HSE06 gives Cu$_3$Be$_2$O$_5$ [P4$_2$/mmc] a HSE06 mean altermagnetic band splitting of 0.333 eV.

HSE06 gives Cu2ThO4 [I41/a] a HSE06 mean altermagnetic band splitting of 0.055 eV.